First-principles data

[GGA-PBEsol] cubic GaPdRhFe in F-43m, #216 (remark: without LO-TO splitting): top optical phonon = 210 cm-1
[LDA] BaSrAg2P2 in P-3m1 (remark: without LO-TO splitting): top optical phonon = 267 cm-1
[MACE-MPA-0 (machine-learned potential)] tetragonal Mn3TaSc2 in P4/mmm, #123 (remark: without LO-TO splitting): top optical phonon = 196 cm-1
[PET-OMat-S (machine-learned potential)] orthorhombic Pb3Ti5 in Cmmm, #65 (remark: without LO-TO splitting): top optical phonon = 231 cm-1
[SOGGA] SrPdAs in P-6m2 (remark: without LO-TO splitting): top optical phonon = 228 cm-1
[SevenNet-0 (machine-learned potential)] monoclinic Ni2WVHf2Si6 in Cm, #8 (remark: doubtful: it relaxed to a cell whose proportions differ from the given one's by over 8%; without LO-TO splitting): top optical phonon = 366 cm-1
[GGA-PBEsol] hexagonal ZnMn3Ge2 in P6/mmm, #191 (remark: without LO-TO splitting): top optical phonon = 336 cm-1
[SevenNet-l3i5 (machine-learned potential)] tetragonal Al5Ni3PtIr in P4mm, #99 (remark: without LO-TO splitting): top optical phonon = 392 cm-1